| Compound | Symmetry | Case | Theory | Remark | Result |
|---|---|---|---|---|---|
| α-Al₂O₃ | R-3c | Nᵢ, in its lowest form at each charge | HSE06 | not checked against measurements | E_f(strained) − E_f(unstrained) for q = -1 at E_F = E_VBM, hydrostatic ΔV/V_0 = -1.5% 235 meV; E_f(strained) − E_f(unstrained) for q = -1 at E_F = E_VBM, hydrostatic ΔV/V_0 = +1.5% -230 meV; strain-induced shift in formation energy under -2% in-plane biaxial strain on (001), q = -1, E_F = E_VBM 432 meV; strain-induced shift in formation energy under +2% in-plane biaxial strain on (001), q = -1, E_F = E_VBM -667 meV; ΔE_form (-1% strain, uniaxial stress ∥ [100], q = -1, E_F at VBM, most stable orientation) 38 meV; ΔE_form (+1% strain, uniaxial stress ∥ [100], q = -1, E_F at VBM, most stable orientation) -169 meV |
| ionizing electron collision that splits a free ScH molecule to give H + Sc⁺ + 2e | - | - | PBE0-D3(BJ)//ωB97X-D3(BJ) | not checked against measurements; a ground state's spin is unsure | thermochemical threshold E_th(0 K) 8.64 eV |
| CH₃CH(CH₃)NCHCH* → CH₃CH(CH₃)N* + C₂H₂* on Ni/Si-terminated NiSi(111) | - | - | RPBE//rev-vdW-DF2 | the surface itself rearranges | transition-state energy relative to the adsorbed reactant 1.54 eV |
| amorphous SiO₂ with 4.1 OH/nm² | - | MoF6 adsorbed on a full inhibitor layer of trimethoxy(propyl)silane (bound by Si(nPr)(OMe)3 + H* → SiC5H13O2* + CH4O; 2.8 per nm²), 1.45 nm² cell | optB88-vdW//r2SCAN+rVV10 | not checked against measurements; one patch of a glass that a learned potential made; the slab has a lower form | E_ads of the molecule (negative = bound) -0.38 eV |
| wurtzite GaN | - | Mn_Ga-V_Ga, net spin 4 μB at charge +1 and 5 μB at charge 0 | HSE06 | the spin is unsure | mass-weighted structural difference ΔQ = (Σ m_i ΔR_i²)^½ between charge states +1 and 0 1.33 amu^½ Å; maximum atomic displacement between charge states +1 and 0 0.13 Å |
| amorphous indium-zinc oxide (1:1 In:Zn) | - | O atom (bonded to 2 In and 2 Zn; 3.35 Å from the defect) at interstitial H (charge -1; as a hydroxyl; nearest metals In at 2.6 Å, Zn at 2.6 Å, In at 2.6 Å, Zn at 2.7 Å and In at 2.9 Å) | r2SCAN | such values missed their lab check; a learned potential made the glass; it may ionize in a larger cell; metals trap two of the electrons, and in HSE06 such forms are almost never as stable as charge +1; the sign means little, as η is near 1 | electric quadrupole coupling constant C_Q of the O-17 nucleus -1.24 MHz; asymmetry parameter η of the electric field gradient tensor 0.93 |
| hafnium atom replacing molybdenum in a free-standing 2H-MoS₂ monolayer | - | - | rev-vdW-DF2 | such values missed their lab check | (0/+) level relative to the valence band maximum -0.23 eV; (0/+) level's depth below the conduction band minimum 1.96 eV; absolute (+1/0) transition level (vacuum level = 0) -6.39 eV; (-/0) level relative to the valence band maximum 0.66 eV; (-/0) level's depth below the conduction band minimum 1.07 eV; absolute (0/-1) transition level (vacuum level = 0) -5.50 eV |
| the gas-phase dissociative ionization e⁻ + SnBr → Sn⁺ + Br + 2 e⁻ | - | - | CCSD(T)//ωB97X-D3(BJ) | not checked against measurements | thermochemical threshold E_th(0 K) 10.41 eV |
| Pca2_1 ZrO₂:Al with 6.25% Al on the cation sublattice and 1.56% compensating plus 1.56% uncompensated V_O on the O sublattice | - | stress-free, one quasi-random Zr30Al2O62 cell, single domain, axis 1 the long one and 3 along the polarization as counted from fluorite | HSE06 | not checked against measurements | d33,f of a substrate-clamped film along the c axis -3.07 pm/V |
| amorphous In-Ga-Zn oxide (In:Ga:Zn = 3:2:1) | - | Ga atom (bonded to 5 O at 1.88 to 2.04 Å), defect-free, quenched sample 2 | r2SCAN | such values missed their lab check; a learned potential made the glass | ⁷¹Ga quadrupolar coupling constant C_Q -7.3 MHz; asymmetry parameter η of the electric field gradient tensor 0.62 |
| H₃PO₄-assisted Si(OH)₃-NH₂ + H2O reaction (aqueous Si–N cleavage, silicon nitride cluster model) | - | 3 further explicit waters, etchant at 1 mol/L, associative path | DLPNO-CCSD(T)/CBS//B3LYP-D4 plus ωB97M-V/SMD solvation | this method missed its lab check | G_rel of the reactant complex (RC) at 25 °C, with the infinitely separated reactants set to zero -5.8 kJ mol⁻¹; ΔG‡(TS1) vs. separated reactants (Si–O formation, 25 °C) 28.7 kJ mol⁻¹; free energy of intermediate 1 (adduct) at 25 °C with respect to the separated reactants 6.3 kJ mol⁻¹; G(INT2, adduct) − G(separated reactants) at 25 °C -1.6 kJ mol⁻¹; ΔG(TS3, Si–N cleavage) vs. separated reactants at 25 °C 8.5 kJ mol⁻¹; ΔG of the product complex vs. separated reactants (25 °C) -60.8 kJ mol⁻¹ |
| the aqueous reaction HCl + Ga(OH)2(OGa(OH)2(H2O))(H2O) → GaCl(OH)2(H2O) + Ga(OH)3(H2O) | - | undissociated molecules at 1 mol/L in pure water, no explicit solvent | PBE0-D3(BJ)/SMD//B3LYP-D4 | checked against only a few measurements | Δ_rG(25 °C) -25.4 kJ mol⁻¹ |
| a-InGaZnO (In:Ga:Zn = 4:1:1) | - | O atom (bonded to 2 In and 1 Ga; 3.88 Å from the defect) at an O vacancy (charge 0; the missing O was bonded to 1 In, 1 Ga and 2 Zn; nearest metals Ga at 1.6 Å, In at 1.7 Å, Zn at 2.4 Å, Zn at 2.5 Å and Zn at 3.5 Å) | r2SCAN | such values missed their lab check; a learned potential made the glass | electric quadrupole coupling constant C_Q of the O-17 nucleus 4.95 MHz; asymmetry parameter η of the electric field gradient tensor 0.09 |
| Si(100)-(2×1) with the dangling bond of each dimer atom saturated by H | - | band of the twist of CH2 bonded to C and Si (mixed with the rock of CH3 bonded to C; the higher in wavenumber of 2 such; one mode per cell) at the reacting site after the step Si-H* + Si(nPr)(OMe)3 → Si-Si(nPr)(OMe)2* + MeOH, 1.2 nm² cell | rev-vdW-DF2 | the product may have lower forms | wave number (harmonic) 1189 cm-1 |
| monoclinic HfO2 | P21/c | Ti on Hf's site next to interstitial H, charge +1, C1 symmetry, local vibrational mode: the 2nd highest of 2, a bend or wag of H across its bond to O | HSE06 at r2SCAN's lattice | - | wave number within the harmonic approximation 972 cm-1 |
| InP (F-43m) at a substitutional Se doping level of 7.3×10²⁰ cm⁻³ (P-site dopant fraction x = 3.7%) | - | periodic array of neutral dopants, at the undoped r2SCAN+rVV10 lattice, no spin-orbit coupling | LAK on r2SCAN geometries | the same calculation in HSE06 missed its lab check; the sampled k-points may miss some valleys | absorption-edge blueshift for the pristine host with as many added electrons and a uniform compensating background 0.917 eV; optical mass m_opt with the donors replaced by host atoms and jellium at the same free-electron count 0.302 m₀; intraband plasma frequency of the pure host at equal electron doping with a homogeneous neutralizing background 1.82 eV |